Computed values

Pb$_{19}$Sn$_2$S$_{15}$Se$_6$ (space group Cm), dopants far apart / BEEF-vdW (remark: doubtful: it includes the strain energy of another functional's geometry) / interaction energy of the pair (negative for attraction) -0.022 eV
Cu$_2$AgMg$_3$ (space group P4/mmm), (110) facet, 4.4-Å-thick slab / TASK / work function 3.45 eV
NiMn$_2$O$_8$ (space group P$\bar{3}$) / DFT-r2SCAN / net magnetic moment 0.18 μB/atom
ZnY$_3$ (space group P4/mmm) / vdW-DF2 / density of states within about 0.4 eV of the Fermi level 1.323 states/eV per atom
ordered Sn$_{0.375}$Si$_{0.125}$Ge$_{0.5}$ (space group Amm2), neutral vacant Ge site (site 3 of 3), 32-atom supercell, referenced to the pure elements / LAK (remark: doubtful: it includes the strain energy of another functional's geometry) / formation energy 1.57 eV
MnCoCa$_3$O$_6$ (space group R$\bar{3}$c), neutral Co-on-Mn antisite defect, 44-atom supercell, referenced to the pure elements / DFT-r2SCAN (remark: doubtful: the run may have ended in a false, metastable or unconverged electronic or spin state) / formation energy 2.24 eV
MnTiSc$_2$Si$_2$ (space group P$\bar{4}$m2), Cr incorporated on the Mn sublattice, site fraction 1/4 / DFT-r2SCAN (remark: doubtful) / lattice constant a 3.850 Å / lattice constant c 7.044 Å / mean distance from the doped site to its 8 nearest neighbours 2.665 Å / change in volume per atom 0.260 %
CuSr$_2$Ba$_2$ (space group P4/mmm), Au incorporated on the Cu sublattice, with 12.5% gold / DFT-r2SCAN / density of states within about 0.4 eV of the Fermi level 1.032 states/eV per atom
NbIr2 (space group I41/amd), (001) surface, 6.0 Å film / DFT (LDA) / calculated band gap 0.00 eV
Zr3NbCu2 (space group P4/mmm), neutral Cu vacancy, 24-atom cell / SOGGA11 / density of states within about 0.4 eV of the Fermi level 1.222 states/eV per atom
WRuGe2 (space group Fm-3m), (110) surface, 8.6 Å film / r2SCAN+D3(BJ)-ATM / surface energy 1.38 J/m2
SnInAg (space group F$\bar{4}$3m), (110) facet, 4.7-Å-thick slab / PET-MAD-S 1.6 (machine-learned potential) / surface energy 0.59 J/m2
Nb2Sn2Te5SSe2 (space group Cm) / r2SCAN+D3(BJ) / volume 28.4 Å³/atom
Sr2Cu4Ga3Sn (space group P-4m2), neutral Cu vacancy (site 3 of 3), 30-atom cell / DFT-HSE06 / density of states within about 0.4 eV of the Fermi level 0.386 states/eV per atom
MnAgO$_4$ (space group P2$_1$/c), (010) facet, 12.5-Å-thick slab / vdW-DF2 (remark: doubtful: it includes the strain energy of another functional's geometry) / surface energy 0.28 J/m2
Al$_3$Ni$_5$ (space group Pbam) / DFT-PBEsol / density of states within about 0.4 eV of the Fermi level 0.450 states/eV per atom